HISS run on β-trisilicon tetranitride, As atom occupying a N lattice site, N site surrounded by 3 Si atoms averaging 1.74 Å away, m_tot(q = -1) = 1 μB, m_tot(q = -2) = 0 μB, q = -1 not in its ground-state configuration (remark: one charge is never the lowest (negative U); such values missed their lab check) finished: relaxation energy (charge -1, from the geometry of charge -2) = 0.95 eV, Huang Rhys factor (charge -1, from the geometry of charge -2) = 22, effective phonon energy (charge -1, along the -1/-2 configuration coordinate) = 36 meV, relaxation energy (charge -2, from the geometry of charge -1) = 1.09 eV, Huang Rhys factor (charge -2, from the geometry of charge -1) = 24, effective phonon energy (charge -2, along the -1/-2 configuration coordinate) = 40 meV
HSE06 run on monoclinic hafnium(IV) oxide, H interstitial defect paired with a N interstitial defect, net magnetization 0 μB (q = +2), 1 μB (q = +1), metastable geometry for q = +2 (remark: one charge is never the lowest (negative U); from an extrapolated curve; such values missed their lab check) finished: relaxation energy (charge +1, from the geometry of charge +2) = 4.77 eV